Computed values

Within B3LYP-D4/C-PCM with 12 explicit outer waters, [Ni(C2H4NO2)(OH)(H2O)3] dissolved in water (octahedral, triplet, ligand bound by 1 amine N and 1 carboxyl O; ligand, in any protonation state: glycinate) is found to have an average Ni–O(carboxyl) bond length of 2.086 Å, an average distance from nickel to the coordinated amino nitrogen of 2.090 Å, a mean Ni–OH bond distance of 2.051 Å, an average nickel–water bond length of 2.145 Å, a number of hydrogen bonds donated to outer-sphere water molecules of 6 and a number of H-bonds accepted from outer-shell waters of 6.